Simulation summary

Within r2SCAN, Ni3Sn-type AlLa<sub>3</sub> (space group P6<sub>3</sub>/mmc, #194) is found to have a net magnetization of 0.00 μ_B/atom.

Within LDA, the (10-14) Sc<sub>2</sub>AsP surface (space group R-3m, #166) is found to have a surface formation energy of 0.93 J m⁻².

the (110) PdCs<sub>2</sub>Si<sub>5</sub>Se<sub>4</sub>S<sub>8</sub> surface (space group I4/mcm, #140) was studied in r2SCAN (remark: may be polar), where its surface formation energy equals 0.26 J m⁻².

Within r2SCAN, OsHf<sub>15</sub>O<sub>32</sub> (space group P1, #1) is found to have an enthalpy of formation of -3.59 eV atom⁻¹.

UNF<sub>3</sub> (space group R-3c, #167) was studied in r2SCAN+rVV10, where its mass per unit volume equals 8.64 g/cc, its E<sub>hull</sub> (compound itself excluded from the hull) equals 394 meV per atom and its cohesive energy E<sub>c</sub> equals 5.56 eV atom⁻¹.

Ni<sub>4</sub>Fe<sub>3</sub> (space group I4/mmm, #139) was studied in r2SCAN, where its max. atomic moment equals 3.10 μ_B, its net magnetization equals 1.69 T, its absolute DOS spin polarization at E<sub>F</sub> equals 62 % and its lowest energy among non-FM spin configurations, referenced to FM equals 8 meV per magnetic atom.

Within r2SCAN, the (100) VRuLa<sub>2</sub>O<sub>6</sub> surface (space group P2<sub>1</sub>/c, #14) is found to have a surface formation energy of 1.31 J m⁻².

Within r2SCAN, Hf<sub>2</sub>CaSrO<sub>6</sub> (space group R-3, #148) is found to have a B<sub>0</sub> of 133 GPa.

the (001) Al<sub>2</sub>Sc<sub>2</sub>S<sub>2</sub>F<sub>7</sub> surface (space group I4/mmm, #139) was studied in r2SCAN, where its electron work function equals 2.64 eV.

Within r2SCAN, Na6Ga3Al3Te4O24 (space group I-43d) is found to have a calculated electronic band gap of 3.27 eV.

Within r2SCAN+rVV10, monoclinic Cu<sub>2</sub>SiS<sub>3</sub> (space group Cc, #9) is found to have a net magnetization of 0.00 μ_B/atom.

Within r2SCAN, the (20-21) surface of Sc2Fe3Al (space group P63/mmc) is found to have a surface formation energy of 1.98 J m⁻².

Within r2SCAN+rVV10, HfNb3Se2 (space group C2/m) is found to have an enthalpy of formation of -0.74 eV atom⁻¹.

Within HSE06, VBi<sub>9</sub>O<sub>16</sub> (space group P-4, #81) is found to have a calculated electronic band gap of 3.16 eV.

Within r2SCAN, Zr3Co39Ga38 (space group P4) is found to have a mean atomic volume of 12.1 Å^3/atom.

the (100) Ti<sub>2</sub>HfO surface (space group Cmmm, #65) was studied in r2SCAN, where its electron work function equals 4.00 eV.